We ran r²SCAN on AgZn2GaSe4 [I-42m] (+2.4% uniaxial strain along [110], other dimensions held) (remark: without LO-TO splitting) and found that its highest-frequency Γ mode without LO–TO splitting is 240 cm⁻¹.
When MgGeO$_{3}$ (magnesium metagermanate) [R32] is calculated with HSE06, the average electron effective mass is 0.33 m_e.
When Mg$_{2}$TiAl [F222] is calculated with PBEsol+SOC (remark: doubtful: it includes the strain energy of another functional's geometry), the mixing energy relative to Ti$_{3}$Al and Mg$_{3}$Al in the I4/mmm structure is 165.1 meV per atom.
When Zr5TaSi4 [P4/m] is calculated with r²SCAN, the intrinsic resistivity at 300 K is 23.7 μΩ cm.
When MgLaNi2Ge2 [P-3m1] is calculated with PET-OMat-S (machine-learned potential), the compression modulus is 92 GPa.
We ran WC on LaSrMg$_{4}$ [F$\bar{4}$3m] and found that its N(E) within ~0.2 eV of E$_{F}$ is 0.769 states/eV per atom.
We ran r2SCAN+rVV10 on LiNiBr4 [I-4] (remark: not the ground state; doubtful: it relaxed to a cell whose proportions differ from the given one's by over 8%) and found that its ΔH$_{f}$ is -0.98 eV per atom.
When TiMoWAl [P4mm] is calculated with PBEsol, the volume per atom is 15.4 Å3/atom.